DFT results

| crystal | symmetry | system | theory | remark | result |
|---|---|---|---|---|---|
| ordered Ge0.5Si0.5O2 | P63 | under biaxial strain of -1.5% in the (0001) plane, other dimensions fixed | MACE-MPA-0 (machine-learned potential) | - | ΔE vs. the undeformed cell 2.022 meV atom⁻¹; average in-plane stress (σxx + σyy)/2 (tensile > 0) -1.299 GPa |
| HfSnS3Se | P3m1 | - | PBEsol | - | effective mass of electrons 0.42 m0 |
| Sr2CP2Cl2 | C2/m | -3% biaxial strain in the (001) plane | PET-OMat-S+D3(BJ) (machine-learned potential) | - | cell volume per atom 25.9 Å³ per atom |
| Mn3PtZn4 | Cmmm | - | SevenNet-l3i5 (machine-learned potential) | - | G_VRH 29.44 GPa; Young's modulus (Voigt–Reuss–Hill average) 79.93 GPa; νH 0.358; longitudinal wave speed cL in a polycrystal 3.788 km/s; aggregate shear-wave velocity VS 1.783 km/s; θD from the mean sound velocity 248.3 K |
| Ta3VO10 | Pm | ε_biax = +0.75% in the (100) plane | r2SCAN | - | ΔE vs. the undeformed cell 2.090 meV atom⁻¹; average in-plane stress (σxx + σyy)/2 (tensile > 0) 3.279 GPa |
| TiSiC2 | P3m1 | P3m1-ordered, unlike-pair fraction 25% | PBEsol | - | enthalpy of formation -0.14 eV atom⁻¹ |
| NaSr2SiI | P4mm | - | HSE06 | - | theoretical direct gap Eg,dir 0.282 eV |
| ordered NbMoSe2.5Te1.5 | Pm | - | LDA | doubtful: it includes the strain energy of another functional's geometry | enthalpy of formation -0.64 eV atom⁻¹ |
| Ca3AsSb | Pmm2 | +2% biaxial strain in the (001) plane, other dimensions held | PBE | without LO-TO splitting | top zone-centre optical mode 228 cm-1 |
| ordered PbSe0.6Te0.4 | C2/m | - | PBEsol | - | lattice parameter a 14.63 angstrom; unit-cell parameter b 4.413 angstrom; lattice parameter c 10.79 angstrom; crystallographic density Dx 8.369 g cm⁻³; average distance from each atom to its closest neighbor 3.081 angstrom; conventional unit-cell parameter β 119.5 degrees |
| ordered MoS0.5Se1.5 | - | two-dimensional structure | GFN1-xTB (tight binding) | - | harmonic average of the effective mass of holes over crystal directions 1.961 m0 |
| SbTaBi2I2 | P-6m2 | - | r²SCAN+rVV10 | - | theoretical VBM–CBM gap 0.00 eV |